Calculated properties

According to PBE, a (11-20) slab of SrLi$_{4}$CTe (#160) (4.3 Å film) (remark: doubtful: the cells may differ in a second way, such as a distortion that only some of them made, so their differences needn't come from the stated change) has a surface energy of 0.27 J/m2.

According to PW91, the (11-20) surface of Ge4SiC3 (P3m1) (6.7 Å film) (remark: doubtful: it includes the strain energy of another functional's geometry) has a surface energy of 0.81 J/m2.

According to PBE, the (110) surface of LiCuH2 (I-42d) (7.5 Å film) has a surface energy of 0.56 J/m2.

At the PBE+D4 level, the (11-20) surface of Al2PAs (P3m1) (3.9 Å film) (remark: doubtful: it includes the strain energy of another functional's geometry) shows a surface energy of 0.86 J/m2.